| Compound | Theory | Remark | W-I separation at the saddle point for the dissociating bond [Å] | Transition-state imaginary-mode wavenumber with immobile slab atoms, sign dropped [cm-1] | Bader charge on the adsorbate in the transition state (net) [e] | Zero-point energy correction to the forward activation energy [eV] |
|---|---|---|---|---|---|---|
| the reaction WOI3* → WOI2* + I* on Si-terminated tetragonal WSi2(112) | rev-vdW-DF2 | the surface itself rearranges | 3.25 | 19 | -1.68 | 0.00 |